Calculated properties

crystal, space group, case, method, result
orthorhombic Al4P3As, Amm2, "substitutional C impurity at the P site (site 2 of 2), 1 in 18", r²SCAN+rVV10, computed widest gap near the Fermi level 1.597 eV; computed gap between filled and empty levels 0.000 eV
rhombohedral In4AlP3Sb2, R3m, -, SevenNet-0 (machine-learned potential), volume 29.1 Å³/atom